| Crystal | Symmetry | System | Theory | Remark | Result |
|---|---|---|---|---|---|
| CdHg2Te3 | I4/mmm, tetragonal | constrained to the Hg2ZnTe3 lattice | HSE06 | - | near-Fermi-level density of states (DOS, window half-width ≈ 0.2 eV) 0.372 states/eV per atom |
| CoCr4IrSi2 | P-4m2, tetragonal | - | r2SCAN | doubtful | near-Fermi-level density of states (DOS, window half-width ≈ 0.2 eV) 0.413 states/eV per atom; DOS spin polarization near EF 74.79 %; Voigt–Reuss–Hill shear modulus 92.16 GPa; aggregate Young's modulus Y (VRH) 237.6 GPa; elastic stiffness c11 325.0 GPa; elastic stiffness c12 70.40 GPa |